Simulation summary

Compound; Symmetry; Method; Reflectance (450 nm) [%]; Reflectance (550 nm) [%]; Reflectance (633 nm) [%]; Reflectance (650 nm) [%]
Ti2MnCu; P4/mmm; DFT-r2SCAN; 57; 51; 51; 52
LaScGa4; P6/mmm; DFT-r2SCAN; 49; 58; 53; 54
Ti4GeC2S; P-6m2; DFT-r2SCAN; 42; 51; 53; 53
hexagonal UPt3; -; DFT-r2SCAN; 48; 50; 49; 49
ordered PdGe0.5Si0.5; P21/m; DFT-r2SCAN; 53; 52; 50; 50
Mg2CuIn; Amm2; DFT-r2SCAN; 77; 73; 77; 77
Y2MnGa6; Fm-3m; DFT-r2SCAN; 53; 52; 56; 55
MoPd4Au; Pmmm; DFT-r2SCAN; 69; 68; 67; 67
BaNi; P63/mmc; r²SCAN+rVV10; 44; 46; 43; 42
NaLuPd6O8; Pm-3; DFT-r2SCAN; 34; 30; 46; 46
NdNiGa4; Cmcm; DFT-r2SCAN; 59; 59; 61; 61
1T-ZrTe2; -; r²SCAN+rVV10; 25; 34; 49; 51
TaVMn2; P4/mmm; DFT-r2SCAN; 61; 61; 63; 63
La2Ni4SbP3; P-4m2; DFT-r2SCAN; 45; 47; 46; 46
Ca3Ni2Zn7; R-3m; DFT-r2SCAN; 65; 63; 62; 64
Sr2Pd2Ge3; Cmcm; DFT-r2SCAN; 44; 40; 39; 40
CuAgAuAl; F-43m; DFT-r2SCAN; 43; 65; 93; 94
Cr4RuPd; F-43m; DFT-r2SCAN; 68; 68; 65; 64
MgCu8In3; P3m1; DFT-r2SCAN; 69; 74; 74; 74
In2BiTe; Cmcm; r²SCAN+rVV10; 53; 59; 56; 56
HfTi2N3; Immm; DFT-r2SCAN; 24; 75; 85; 87
Ba2Pt2Ge; C2/c; DFT-r2SCAN; 43; 51; 51; 51
Ni2FeS4; Fd-3m; DFT-r2SCAN; 46; 52; 47; 47
In3Te; Imm2; r²SCAN+rVV10; 69; 71; 65; 64